monoclinic AlB2N3 (C2/m); DFT (LDA) (remark: doubtful: it includes the strain energy of another functional's geometry); E_form -1.23 eV/atom
Co3NiSiGe (Pm), +1.5% biaxial strain in the (010) plane; PET-OMat-S (machine-learned potential); strain energy E_s 4.089 meV/atom; average in-plane stress (tensile positive) 3.748 GPa
simple cubic Si, R-3m symmetry prior to optimization; LAK (remark: doubtful: it includes the strain energy of another functional's geometry); total-energy difference E − E_Pm-3m 0.26 meV/atom
trigonal LaBiIn2O6 (P-3m1), (0001) in-plane biaxial strain of -2.4%, no out-of-plane cell relaxation; DFT-PBEsol; effective mass of electrons 0.55 m_0